CsHgCl3 (cesium mercury chloride) (space group No. 123) / r2SCAN+rVV10 / D_calc 4.94 g/cm3 / energy above the lowest-energy combination of other phases 18 meV/atom / cohesive energy 2.58 eV atom⁻¹
Na2AuSb (sodium gold antimonide) (space group No. 63) / r2SCAN+rVV10 / D_calc 6.03 g/cm3 / energy above the lowest-energy combination of other phases -45 meV/atom / cohesive energy 2.73 eV atom⁻¹
CaCu5-type SrCu5 (space group P6/mmm) / r2SCAN / D_calc 7.16 g/cm3 / energy above the lowest-energy combination of other phases 0 meV/atom / cohesive energy 3.59 eV atom⁻¹ / Fermi-level density of states 0.47 per eV per atom
Tl5Se2Cl (space group No. 130) / r2SCAN+rVV10 / D_calc 8.61 g/cm3 / energy above the lowest-energy combination of other phases -12 meV/atom / cohesive energy 2.94 eV atom⁻¹